1. Ta2O5 [C2/m], at 300 K: r²SCAN third-order force as a percentage of the second-order force for classical thermal displacements 13, 100 × τ_4ph⁻¹/τ_total⁻¹ for heat-carrying modes 11, 100 × κ_C/(κ_P + κ_C) 4
2. CuInGa4Se8 [P-42m]: r²SCAN Fröhlich polaron binding energy E_p (hole) 30 meV, Fröhlich polaron binding energy E_p (electron) 8 meV
3. melilite-type MnEu2Si2O7, at 300 K: r2SCAN+U third-order force as a percentage of the second-order force for classical thermal displacements 15, 100 × τ_4ph⁻¹/τ_total⁻¹ for heat-carrying modes 13, 100 × κ_C/(κ_P + κ_C) 32
4. SnAg2BaS4 [I222, No. 23], electron carriers: r2SCAN + SOC (remark: The undoped crystal's own electrons and holes change the coefficient by 10 μV/K or more up to 10¹⁸ per cm³ at 900 K, and the second set's often at heavier doping and lower temperature too. Those values hang on the gap, and on giving electrons and holes the same relaxation time. r2SCAN usually makes a gap too narrow. HSE06 gives these bands a gap of 1.38 eV) (S²σ/τ)_max at T = 300 K 2.4 ×10¹⁰ W/(m K² s), (S²σ/τ)_max at T = 600 K 6.3 ×10¹⁰ W/(m K² s), (S²σ/τ)_max at T = 900 K 10 ×10¹⁰ W/(m K² s)